Computed values

The inclusion of four hexagonally stacked layers on (111) in ZnSe (F-43m) (both faces together, repeated every 52 Å) was studied in HSE06 on r2SCAN geometries (remark: not checked against measurements; a shift away from the gap comes only from the repetition), where its calculated band gap narrowing equals -0.002 eV, its valence band edge relative to the perfect crystal's equals 0.013 eV and its conduction band edge relative to the perfect crystal's equals 0.015 eV.
Within HSE06 on r2SCAN geometries, the I1-type BSF on (0001) in BeO (P6_3mc, hexagonal) (ε_⊥ = +3% (tension positive), energies as enthalpies at the resulting constant normal stress, period 47 Å) (remark: not checked against measurements) is found to have a calculated band gap narrowing of 0.024 eV, a valence band edge relative to the perfect crystal's of 0.016 eV, a conduction band edge relative to the perfect crystal's of -0.008 eV and a calculated band gap without the fault of 9.169 eV.